DFT results

Q: What does r2SCAN+rVV10 give for Ca-doped Al$_{0.75}$Sc$_{0.25}$N in the planar-constrained layered hexagonal phase (12.5% cation substitution, compensating vacancies at 4.17% of N sites) (stress-free, one quasi-random Al30Sc12Ca6N46 cell) (remark: not checked against measurements; an electronic state is unsure)?
A: The lattice constant a is 3.486 Å and the lattice constant c is 4.324 Å.

Task: estimate the r2SCAN+rVV10 result for polar orthorhombic (Pca21) Hf0.5Zr0.5O2 with Sb on 6.25% of the cation sites and compensating vacancies on 1.56% of the O sites (stress-free, one quasi-random Hf15Zr15Sb2O63 cell) (remark: not checked against measurements).
Answer: lattice constant a 5.279 Å, lattice constant b 5.047 Å and lattice constant c 5.079 Å